Calculated properties

At the r2SCAN+rVV10 on rescaled rev-vdW-DF2 geometries level, Al/Rh-terminated RhAl(110) with one Rh atom 0.2 Å below the surface replaced by S (S relaxes off the site) (remark: the same calculation in rev-vdW-DF2 missed its lab check on pure metals; metastable, as the impurity lies lower away from the site) shows an E_sub (S from H2S(g) − H2(g), Rh to Rh(s)) of 0.35 eV and an energy of the impurity at this site relative to the same kind of site 4.3 Å deep (negative means more stable here) of -3.83 eV.